DFT results

hybrid DFT (HSE06) gives Ta on Hf's site near the interface of monoclinic HfO2(001) on amorphous SiO2 (interface 2, 1.0 Å deep in monoclinic HfO$_{2}$, 7 bonds to O) (remark: one site in one model; shallow levels aren't counted) a stable charge with the Fermi level at the VBM of monoclinic HfO2 of 1 e and a stable charge with the Fermi level at the CBM of monoclinic HfO2 of -1 e.